Simulation summary

formula & symmetry & theory & n_r2SCAN & birefringence Δn (r2SCAN) \\
\hline
CuCdAlTe3 & Cm & r2SCAN, on the structure from HSEsol, of the electrons alone, at long wavelengths & 2.885 & 0.067 \\